Calculated properties

r²SCAN+rVV10 run on rhombohedral SnIn4Se8 in R3m, No. 160 (remark: may be too low, without LO-TO splitting) finished: highest phonon frequency = 237 cm-1
r²SCAN+rVV10 run on claudetite II (As2O3) in P21/c finished: highest phonon frequency = 838 cm-1, highest longitudinal phonon frequency at gamma = 838 cm-1, mean phonon frequency = 355 cm-1, Debye temperature of the mean phonon frequency = 681 K, widest phonon gap = 92 cm-1, zero point energy = 66.0 meV/atom; vs lab value: As2O3 (phase not stated): Debye temperature 140 K (calorimetric)
r²SCAN run on hexagonal AlNiY3S7 in P63, No. 173 finished: highest phonon frequency = 499 cm-1, highest longitudinal phonon frequency at gamma = 498 cm-1, mean phonon frequency = 217 cm-1, Debye temperature of the mean phonon frequency = 417 K, widest phonon gap = 71 cm-1, zero point energy = 40.4 meV/atom
r²SCAN run on rhombohedral AlCuF6 in R-3, No. 148 finished: highest phonon frequency = 703 cm-1, highest longitudinal phonon frequency at gamma = 683 cm-1, mean phonon frequency = 348 cm-1, Debye temperature of the mean phonon frequency = 667 K, widest phonon gap = 0 cm-1, zero point energy = 64.6 meV/atom